First-principles data

Formula, Symmetry, System, Theory, Result
MoPt2, Immm, +4.5% shear strain between [001] and [010], CHGNet 0.3.0 (machine-learned potential), E(ε) − E(0) 3.221 meV/atom; shearing stress (τ) 1.787 GPa
Sn2ZnO3, P4/nmm, -, rev-vdW-DF2, lattice parameter along the a axis 3.904 Å; lattice parameter c 13.62 Å; D_calc 5.609 g/cc; mean NN distance 2.173 Å